DFT results

With r²SCAN+rVV10, we obtain for Ru_Al in GaAlSb₂ (space group P-4m2, no. 115) (an ordered alloy) a net atomic charge of Ru from Bader analysis, defect charge state +1 of -0.26 e and a net atomic charge of Ru from Bader analysis, defect charge state 0 of -0.27 e.
With DFT (r2SCAN), we obtain for Ru_Ga in Ga₃AlP₄ (space group P-43m, no. 215) (an ordered alloy) (remark: this charge state isn't settled) a net atomic charge of Ru from Bader analysis, defect charge state -1 of 0.17 e.
Calculations on Ruᵢ in zirconium silicate (space group I4₁/amd, no. 141) with DFT (r2SCAN) yield a net atomic charge of Ru from Bader analysis, defect charge state -2 of -0.88 e.
Calculations on Ru on Al's site in InAl3As4 (space group P-43m) (an ordered alloy) with DFT (r2SCAN) (remark: this charge state isn't settled) yield a net atomic charge of Ru from Bader analysis, defect charge state -1 of 0.14 e.